First-principles data

ThFe2Ge2(1 1 6) surface (I4/mmm) by r2SCAN -> electron work function 3.81 eV
Fe3Al4Si(1 0 1) surface (C2/c) by r2SCAN -> electron work function 4.42 eV
VO2 (vanadium(IV) oxide) (Pmn21) by r2SCAN+U -> ρ_calc 4.65 g/cm^3, energy relative to competing phases 8 meV atom⁻¹ [measured: VO2 (P21/c): density 4.65 g/cm³]
MnTi2O6 (I41/amd) by HSE06 -> ΔHf -2.65 eV per atom